Pd₂GeS₆ in C2/m by rev-vdW-DF2 => formation energy per atom -0.35 eV atom⁻¹
C6H18Cl4P2Si in P21/c, at 2 GPa by r2SCAN+rVV10 (remark: doubtful) => directionally averaged hole effective mass (harmonic mean) 2.262 mₑ
Ba₂SrRuS₆ in I4/m by MACE-MPA-0 (machine-learned potential) => elastic constant C44 17.05 GPa, Poisson's ratio (Voigt–Reuss–Hill average) 0.421
InSbF₆ in C2/m, +3% [100] uniaxial strain by hybrid DFT (HSE06) => longest In–neighbour distance in the first coordination sphere 2.092 Å, average Poisson strain -0.160 %
PtCo3Ga4 in R3, spins ferromagnetic by DFT-PBEsol => V/N 12.7 Å^3/atom
CuPtCo₂O₄ in P2/c, at p = 4 GPa by TM => calculated energy gap 0.00 eV
PtMn₇ in P6̄m2 by DFT-PBEsol => ρ 11.02 g/cm^3, average nearest-neighbor distance 2.432 Å, lattice constant a 5.030 Å, length of lattice vector c 3.987 Å, ⟨dNN⟩ (Mn site, 12-fold coordination) 2.488 Å
CuAlS₂ in P1 by DFT-PBEsol => lowest photon energy hν with α ≥ 10 μm⁻¹ 2.570 eV, spectral reflectance at 589 nm 26.49 %, refractive index n (λ = 589 nm) 3.110, Im(ñ) at 589 nm 0.173, refractive index n (λ = 193 nm) 2.694, Im(ñ) at 193 nm 2.087 [experiment: CuAlS2 (chalcopyrite, I-42d): refractive index = 2.4]
ordered Sn₀.₅Ge₀.₅S₀.₅Se₀.₅ in P2₁/m, biaxially strained by -1% in the (001) plane by r2SCAN+rVV10 => lattice constant a 4.400 Å, unit cell dimension b 3.859 Å, length of lattice vector c 11.27 Å, ρ 5.249 g/cm^3, average nearest-neighbor distance 2.520 Å, smallest first-neighbour distance of germanium 2.432 Å
Li₂Al in Cmcm by MACE-MPA-0 (machine-learned potential) => V/N 16.5 Å^3/atom
HfZrCoSi₂ in I4̄m2 by DFT (LDA) => DOS near EF (about ±0.2 eV) 0.967 states/eV per atom, spin polarisation of the electronic states near the Fermi level 18.60 %, Hill shear modulus 33.71 GPa, Young's modulus E in the Hill approximation 94.44 GPa, elastic constant C11 206.7 GPa, elastic constant C12 133.9 GPa
Pt₅FeZn₄ in P4/mmm by DFT-PBEsol => V/N 13.9 Å^3/atom
ordered Ga₁.₇₅Al₀.₂₅PBi in R3m by DFT (r2SCAN) => ρ 5.935 g/cm^3, average nearest-neighbor distance 2.475 Å, lattice constant a 4.167 Å, length of lattice vector c 82.34 Å, ⟨dNN⟩ (Bi site, 4-fold coordination) 2.666 Å
MgZrNi₂ in P4/mmm, P4/mmm-type order, 67% pairs of dissimilar atoms by EAM (force field) => V/N 16.1 Å^3/atom
CoNi2Pb in P4/mmm by DFT-PBEsol => formation energy per atom 0.24 eV atom⁻¹
Cr₂Nb₂C₃ in C2/m by DFT (r2SCAN) => lattice constant a 10.38 Å, unit cell dimension b 3.034 Å, length of lattice vector c 5.174 Å, ρ 7.049 g/cm^3, average nearest-neighbor distance 2.021 Å, ∠(a, c) of the conventional cell 109.6 deg
Pd₂Cd in C2/m by hybrid DFT (HSE06) => V/N 16.4 Å^3/atom
MnFe₂MgN in P4/mmm, biaxially strained by +1% in the (001) plane by DFT-PBEsol => DOS near EF (about ±0.2 eV) 0.803 states/eV per atom, spin polarisation of the electronic states near the Fermi level -34.76 %, largest local spin magnetic moment μ_spin 1.509 μ_B, magneto-crystalline anisotropy energy per atom (positive values indicate an easy axis) -0.021 meV atom⁻¹, MCA energy density (+ easy axis, − easy plane) -0.308 MJ/m³, orbital magnetic moment μL of the most magnetic species 0.032 μ_B
HfV₂NiSi₄ in Pm by DFT-PBEsol => formation energy per atom -0.47 eV atom⁻¹
Zn₂SnAs₃ in Cm, ordered Cm structure by MACE-MPA-0 (machine-learned potential) => incompressibility 51 GPa
Pt₇Pb in Fm3̄m, in the Pt₇Ge lattice by DFT (r2SCAN) => Poisson's ratio (Voigt–Reuss–Hill average) 0.406, longitudinal sound velocity vl (polycrystalline) 4.328 km/s, aggregate shear-wave velocity VS 1.721 km/s, θD from the mean sound velocity 233.8 K
Bi₂AsTe in R3̄m by DFT-PBEsol => V/N 29.2 Å^3/atom
Mg₅PdIn in P4/mmm by DFT-PBEsol => formation energy per atom -0.28 eV atom⁻¹
InSc₂Al₄N₇ in R3m by WC => calculated minimum direct band gap 1.656 eV